a-SiO2 with an OH site density of 4.1 sites/nm², reaction O-[C5H15N2Si]* + HfCl4 → O-HfCl3* + [C5H15N2Si]Cl at a full inhibitor layer of tris(dimethylamino)(methyl)silane (bound by SiMe(NMe2)3 + H* → SiC5H15N2* + C2H7N; 1.4 per nm²), less one molecule per cell,, 1.45 nm² surface unit cell, gas-phase pressure of 10 Pa / transition-state theory on HSE06-D3(BJ)//r²SCAN+rVV10 (remark: not checked against measurements; one patch of a glass that a learned potential made; the slab has a lower form; with estimated vibrations) / common logarithm of the forward reaction rate coefficient (per second, from the adsorbed state) at 250 °C: -5.8